Calculated properties

Crystal	Symmetry	experiment	Method	Remark	Formation energy per atom [eV/atom]
cubic Sc$_2$PtPd	Fm-3m	-	MS-PBEl	doubtful: it includes the strain energy of another functional's geometry	-1.12
hexagonal Mg$_2$Al$_3$B$_{10}$	P6/mmm	-	LDA	doubtful: it includes the strain energy of another functional's geometry	-0.15
β-zirconium monosilicide	-	ZrSi (phase not stated): formation enthalpy -35.3 kcal/mol (298 K)	PET-MAD-S 1.6 (machine-learned potential)	-	-0.99
wolframite-type gallium orthotantalate	P2/c	-	optB88-vdW	doubtful: it includes the strain energy of another functional's geometry	-2.71
orthorhombic LaZn$_2$GaGe	Imm2	-	r²SCAN	-	-0.53
monoclinic Cu$_2$AlGaBr$_8$	C2	-	GGA-PBEsol	-	-0.88
orthorhombic La$_5$Ga$_2$	Ibam	-	MACE-MPA-0 (machine-learned potential)	-	-0.34
rhombohedral Ca$_6$MoWO$_{12}$	R-3	-	GGA-PBEsol	-	-2.88